When AgZr3 (space group I4/mmm) (on the lattice of MgZr3) is calculated with DFT-r2SCAN, the calculated energy gap is 0.00 eV.

When GaSb is calculated with DFT-HSE06, the calculated energy gap is 0.77 eV. In experiments on GaSb (F-43m), the band gap is 0.75 eV (zincblende, 300 K).

When ordered In0.75Ga0.25N (space group Cm) is calculated with DFT-HSE06, the calculated energy gap is 1.03 eV.

When Sn2PbSi (space group P3m1) is calculated with r2SCAN+SOC, the calculated energy gap is 0.00 eV.